Ce6B2C3Br3 in P2/m / r²SCAN / ⟨V_Bader⟩(Ce) 22.2 Å^3 / ⟨V_Bader⟩(B) 12.0 Å^3 / ⟨V_Bader⟩(C) 16.9 Å^3 / ⟨V_Bader⟩(Br) 33.2 Å^3
Bi₂Ti₃ in R-3m / r²SCAN / DOS at EF 0.52 per eV per atom
AuPt₂Y₃ in Cmmm / r²SCAN / ⟨V_Bader⟩(Y) 14.8 Å^3 / ⟨V_Bader⟩(Pt) 28.9 Å^3 / ⟨V_Bader⟩(Au) 28.3 Å^3
ScCoAgF₆ in P-31c / r²SCAN+U / elastic constant C11 105 GPa / elastic constant C12 66.1 GPa / elastic constant C13 40.0 GPa / elastic constant C33 42.8 GPa / elastic constant C44 13.8 GPa / elastic constant C15 4.8 GPa
Ga₂Pd₅Ge in Pbam / r²SCAN / number of electrons in occupied 4d states per Pd atom 9.3 / Pd 4d-band center vs. EF (occupied states) -3.53 eV / number of electrons in occupied 4s states per Ga atom 1.2 / Ga 4s-band center vs. EF (occupied states) -7.30 eV / number of electrons in occupied 4p states per Ga atom 2.1 / Ga 4p-band center vs. EF (occupied states) -4.03 eV
ScY₃P₄ in Cmmm / r²SCAN / DOS at EF 0.080 per eV per atom
GeVTe₄ in Cmc2₁ / HSE06 / calculated direct gap Eg^dir 0.70 eV / calculated band gap including spin-orbit coupling 0.60 eV
Ga₂Ni₄Ca₃ in C2/m / r²SCAN / bare Drude plasma energy 4.08 eV / lowest principal unscreened plasma frequency 2.24 eV / lowest-energy plasmon 11.97 eV / −Re(ε)/Im(ε) at a wavelength of 633 nm 0.30 / fraction of incident sunlight absorbed by an opaque specimen 40 % / T_lum (film thickness 10 nm) 35 %
UGeS in P4/nmm / r²SCAN / total DOS at the Fermi energy calculated with SOC 1.00 per eV per atom
Ga₂MgTeS₆ in C2/c / r²SCAN+SOC / magnitude of the valence-band spin splitting 0.00 meV / spin-splitting parameter α of the valence band 0.00 eV Å / CB spin splitting 0.00 meV / k-linear conduction-band spin-splitting coefficient 0.00 eV Å
C₃₂H₂₈Br₂N₈O₂ in P-1 / r²SCAN+rVV10 / hole mass 2° off [1−1−1] 10 m_e / hole mass 2° off [01−1] 45 m_e
Pd₂YSr in P4/mmm / r²SCAN / electric field gradient (EFG) Vzz at palladium nuclei -2.36 ×10²¹ V/m² / Pd-site field-gradient asymmetry parameter 0.00 / magnitude of the Pd quadrupole coupling constant 37.6 MHz / frequency of the uppermost Pd NQR line 11.3 MHz
C₁₂H₈FeMoN₂O₄ in P2₁/m / r²SCAN+rVV10 / Curie temp. 16 K / mean-field critical temperature 48 K / θCW 48 K / spin-wave bandwidth 9.2 meV / spin-wave exchange stiffness D 12 meV Å² / exchange stiffness constant 0.06 pJ/m
La4Ir2In5 in P2/m / r²SCAN / elastic constant C46 3.6 GPa
AgK₂CsO in P4/mmm / r²SCAN+rVV10 / ΔE_hull 120 meV/atom / atomization energy per atom 2.34 eV per atom / ρ 3.45 g/cm^3
Hf2Rh2Sn in P4/mbm / r²SCAN / imaginary part of the interband dielectric function at 3 eV 19 / imaginary part of the interband dielectric function at 5 eV 12
Y₈Ge₅Se in I-4 / r²SCAN / saturation magnetization 0.067 T / electron spin polarisation at εF 74 %
Ir₉CoW₂ in P4/mmm / r²SCAN / DOS at EF 0.47 per eV per atom
GaLa₂Ge in Amm2 / r²SCAN / ε1 at 633 nm 7.8 / imaginary relative permittivity (2nk) at 633 nm 18
IrAsCl₂ in P3m1 / r²SCAN shifted to the HSE06 gap+SOC / n∞ 2.54 / optical permittivity ε_opt 6.46 / index of refraction at 589 nm 2.72 / long-wavelength Δn 0.149 / birefringence at 589 nm 0.224 / Abbe number 10
Fe4NiPt3 in C2/m / r²SCAN / saturation magnetization 1.57 T / electron spin polarisation at εF -57 %
Pt₂NiHf in P4/mmm / r²SCAN / shear elastic modulus 112 GPa / Young's modulus (Y) 289 GPa / Poisson ratio (ν) 0.29 / ρ 17.3 g/cm^3 / bulk modulus 233 GPa / Ranganathan–Ostoja-Starzewski anisotropy index 0.19
Al₂Cr₃VC₂ in P3m1 / r²SCAN / elastic constant C11 337 GPa / elastic constant C12 61.0 GPa / elastic constant C13 76.5 GPa / elastic constant C33 319 GPa / elastic constant C44 134 GPa / elastic constant C14 -1.8 GPa
NbK₃O₃S in P2₁/m / HSE06 / calculated direct gap Eg^dir 4.67 eV / calculated band gap including spin-orbit coupling 4.62 eV
RhLaSb in I4₁md, recoil-free γ-ray resonance absorption by antimony-121 / r²SCAN+rVV10 / Sb isomer shift relative to InSb 1.87 mm/s / Sb quadrupole coupling constant -1.47 mm/s / electric field gradient (EFG) Vzz at antimony nuclei 3.35 ×10²¹ V/m² / Sb-site field-gradient asymmetry parameter 0.77
LaTeF in P6₃/mmc / r²SCAN / electron eff. mass (ab plane) 0.42 m_e / electron effective mass along the c axis 0.31 m_e
Y₃TeO₇ in Cmcm / r²SCAN / electric field gradient (EFG) Vzz at tellurium nuclei 13.4 ×10²¹ V/m² / Te-site field-gradient asymmetry parameter 0.09
AlP3 in R-3m / r²SCAN / imaginary part of the interband dielectric function at 0.5 eV 0.11 / imaginary part of the interband dielectric function at 0.75 eV 0.16 / imaginary part of the interband dielectric function at 1 eV 0.15 / imaginary part of the interband dielectric function at 1.25 eV 1.6 / imaginary part of the interband dielectric function at 1.5 eV 2.1 / imaginary part of the interband dielectric function at 2 eV 15
Al₂InTi₃ in P4/mmm / r²SCAN / imaginary part of the interband dielectric function at 3 eV 13 / imaginary part of the interband dielectric function at 5 eV 12
Sc₂Ba₂O₅ in Ima2 / r²SCAN / electric field gradient (EFG) Vzz at barium nuclei 7.66 ×10²¹ V/m² / Ba-site field-gradient asymmetry parameter 0.65 / magnitude of the Ba quadrupole coupling constant 43.7 MHz / frequency of the uppermost Ba NQR line 23.4 MHz
LiNaPo in P4/nmm / r²SCAN+rVV10 / ⟨V_Bader⟩(Na) 11.0 Å^3 / ⟨V_Bader⟩(Li) 4.0 Å^3 / ⟨V_Bader⟩(Po) 64.8 Å^3
Zr₂Ba₅N₆ in P-1 / r²SCAN / number of electrons in occupied 5p states per Ba atom 5.9 / occupied Ba 5p band center relative to the valence band maximum -12.28 eV / number of electrons in occupied 4d states per Zr atom 2.6 / occupied Zr 4d band center relative to the valence band maximum -1.73 eV / number of electrons in occupied 2p states per N atom 4.5 / occupied N 2p band center relative to the valence band maximum -1.07 eV